Simulation summary

| Compound | Symmetry | Method | Remark | ΔH_mix relative to In₂PAs (Pmn21) and Al₂PAs (Pmn21) [meV atom⁻¹] |
|---|---|---|---|---|
| monoclinic AlIn₃P₂As₂ | #6 | DFT (LDA) | doubtful: it includes the strain energy of another functional's geometry | 5.786 |